Calculated properties

phosphorus-doped oxide (PSG) with 1 P per 8 Si (Si₃₂P₄O₇₄ cell), reaction P-O + CH3OH → P-OCH3 + H-O of one molecule with one P-O bond, at the saddle point for breaking a typical 1.58 Å bond between the P under attack (4 O neighbors) and the leaving O (2 P neighbors, bond angle 132°) | r²SCAN+rVV10 (remark: the glass is a bond-switching model; other bonds change too; the highest of 2 saddles; the H passes by way of another atom) | distance from the attacked P to the leaving O: 2.44 Å | distance from the attacked P to the molecule's O: 1.54 Å | distance from the molecule's O to the transferred H: 2.71 Å | distance from the leaving O to the transferred H: 1.70 Å